Simulation summary

Ti10Al3Sb3 (space group P-62m), (10-12) surface; DFT-r2SCAN; γ_surf: 1.68 J/m²
GdZnAlGe2 (space group P3m1), (0001) surface; DFT-r2SCAN; γ_surf: 0.90 J/m²
Li2ZnGeO4 (space group Pc), (10-2) surface; DFT-r2SCAN; γ_surf: 1.14 J/m²
Fe3NiSi (space group R3m), (0001) surface; DFT-r2SCAN; γ_surf: 2.37 J/m²
Li3TbTe3 (space group R-3), (11-26) surface; r2SCAN+rVV10; γ_surf: 0.44 J/m²
trigonal Ti2C (space group R-3m), (0001) surface; DFT-r2SCAN; γ_surf: 1.97 J/m²
Ho2Fe3Al (space group R-3m), (02-21) surface; DFT-r2SCAN; γ_surf: 1.59 J/m²
K4Zr5O12 (space group P-3m1), (11-22) surface; DFT-r2SCAN; γ_surf: 1.01 J/m²